First-principles data

| Formula | Symmetry | Case | Theory | Remark | Result |
|---|---|---|---|---|---|
| the reaction Mo(C6H6)* → Mo* + C6H6* on Mo(110) | - | - | rev-vdW-DF2 | this method puts whole depositions too far uphill | surface reaction energy ΔE, each adsorbate in its own cell 0.02 eV |
| indium zinc oxide (amorphous, 2 In per 1 Zn) | - | H atom (neighbours In at 1.91 Å (which has 5 O), In at 2.09 Å (5 O); nearest O at 2.55 and 2.90 Å) at interstitial H (charge -1; as H on metal; nearest metals In at 1.9 Å, In at 2.1 Å, In at 3.6 Å, In at 3.7 Å and In at 3.8 Å) | DFT (r2SCAN) | such values missed their lab check, which had only other elements; a learned potential made the glass; usually not the lowest form at this charge | nuclear quadrupole coupling constant C_Q of ²H 0.033 MHz; quadrupolar asymmetry 0.62 |
| diamond cubic Si | Fd-3m | interstitial Mn, charge +2, spin 5/2, about Td symmetry, nucleus: Si with 4 Si at 2.36 to 2.43 Å and 1 Mn at 2.77 Å, 2.77 Å from the atom with the most spin, mean of 6 alike | DD-PBE0 on HSE06 geometries | - | net spin within the atom's Voronoi cell 0.048 electrons |
| amorphous HfO2 surface with an OH density of 6.7 nm⁻² | - | reaction OH* + HexSH → C6H13S* + H2O (HexSH = hexanethiol), 1.19 nm² surface unit cell, gas-phase pressure of 10 Pa | transition-state theory on HSE06-D3(BJ)//r²SCAN+rVV10 | r2SCAN+rVV10 missed its lab check on sticking probabilities; a higher saddle may lie on the way; an approximate top, which may be no true saddle; one patch of a glass that a learned potential made | log10(net TOF / s⁻¹) at 150 °C, without competing reactions 4.4; log10(net TOF / s⁻¹) at 250 °C, without competing reactions 4.3; log10(net TOF / s⁻¹) at 350 °C, without competing reactions 4.3; log10(net TOF / s⁻¹) at 450 °C, without competing reactions 4.2 |
| amorphous In-Ga-Zn oxide (In:Ga:Zn = 4:2:3) | - | O atom (bonded to 1 In, 1 Ga and 1 Zn; 3.95 Å from the defect) at an O vacancy (charge 0; the missing O was bonded to 3 In and 1 Zn; nearest metals Zn at 1.8 Å, In at 2.1 Å, In at 2.6 Å, In at 2.7 Å and Ga at 3.1 Å) | LAK on r²SCAN geometries | such values missed their lab check; a learned potential made the glass | ¹⁷O quadrupolar coupling constant C_Q 4.01 MHz |
| interstitial O2 molecule in amorphous In-Ga-Zn oxide (In:Ga:Zn = 3:1:1) | - | adjacent to a void, where the charge 0 state is a triplet O2 molecule with no metal bound to either O | DFT (r2SCAN) | a learned potential made the glass; not checked against measurements, and a related check on crystals missed; one site in one model | effective U of the defect 0.46 eV |
| gas-phase reaction e + YCl2Br → YClBr + Cl⁺ + 2e | - | - | CCSD(T)//ωB97X-D3(BJ) | not checked against measurements | 0 K thermochemical limit for the reaction 18.21 eV |
| Ir(CH2CHCH2)(CO)* → Ir(CH2CHCH2)* + CO* on Ir(111) | - | - | harmonic transition-state theory on RPBE//rev-vdW-DF2 | - | log10 of the rate constant of the forward reaction in s⁻¹ at 200 °C 10.9; log10 of the rate constant of the forward reaction in s⁻¹ at 300 °C 11.2; log10 of the rate constant of the forward reaction in s⁻¹ at 400 °C 11.4; log10 of the reverse rate constant in s⁻¹ at 300 °C, per site at unit coverages 7.7 |
| alpha-quartz SiO2 | P3221 | As on Si's site next to interstitial H, charge -1, spin 1/2, about C1 symmetry, nucleus: O with 1 Si at 1.60 Å and 1 As at 1.87 Å, 1.87 Å from the atom with the most spin | DD-PBE0 on HSE06 geometries | this charge is never the stable one | Fermi contact hyperfine coupling a_iso of ¹⁷O -3.11 MHz; ¹⁷O anisotropic HFCC A_aniso (A∥ = A_iso + 2A_aniso) -5.60 MHz; ¹⁷O C_Q -6.46 MHz; net spin within the atom's Voronoi cell 0.035 electrons |
| Co substituting for Si at the coincidence interface of B20 CoSi(001) with bcc Ta(110) | - | substituting on the most compressed Si site, one antisite atom per 1.15 nm², matched at 6:15 surface cells, rotated by 1°, Ta strained by 2.7% and -3.2% | DFT (r2SCAN) | not checked against measurements; an idealized interface, with no sites tried inside the Ta; a lower structure may exist; the host has moments that may be an artifact; the interface was relaxed in a higher electronic state | ΔE_seg from a substitutional site in bulk CoSi (negative = attractive) -0.19 eV |
| amorphous InGaZnO4 | - | Zn atom (bonded to 3 O; to 4 O without the defect; 1.66 Å from the defect) at an O vacancy (charge 0; the missing O was bonded to 1 Ga and 3 Zn; nearest metals Zn at 1.7 Å, Zn at 1.8 Å, Ga at 1.8 Å, Zn at 2.6 Å and In at 3.4 Å) | LAK on r²SCAN geometries | such values missed their lab check; a learned potential made the glass | C_Q (e²qQ/h) of ⁶⁷Zn 17.0 MHz |
| the reaction BH3* → BH2* + H* on Rh(111) precovered with 7.0 Cl per nm² | - | 1.01 nm² cell | rev-vdW-DF2 | this method missed its lab check on clean surfaces' barriers; any barrier to entering the layer is left out | apparent activation barrier, referenced to the gas-phase reactant -1.43 eV |
| H + I system (two neutral atoms in free space) | - | lowest-energy spin-unrestricted solution found | scalar-relativistic r²SCAN | - | twice the total spin projection (2S_z) at 1.2 Å 0.00; twice the total spin projection (2S_z) at 1.3 Å 0.00 |
| gaseous SeOCl | - | name: chlorooxoselenium | CCSD(T)//ωB97X-D3(BJ) | a ground state's spin is unsure | EA (adiabatic) 2.10 eV |
| amorphous In-Zn oxide (In:Zn = 1:2) | - | O atom (bonded to 1 In and 3 Zn; 3.28 Å from the defect) at an O vacancy (charge +2; the missing O was bonded to 2 In and 2 Zn; nearest metals In at 2.2 Å, Zn at 2.3 Å, Zn at 2.4 Å, In at 2.6 Å and Zn at 3.4 Å) | DFT (r2SCAN) | such values missed their lab check; a learned potential made the glass; includes a lasting rearrangement of the glass | ¹⁷O quadrupolar coupling constant C_Q -2.17 MHz; quadrupolar asymmetry 0.44 |
| unsupported (010) nanosheet comprising 2 cationic layers of orthorhombic Pca21-ZrO2 | - | polar c axis, coverage of 2 H2O per 27 Å² on each face | r²SCAN+rVV10 | not checked against measurements; sensitive to the arrangement of H | size of the vacuum-level shift from one face to the other 0.00 eV |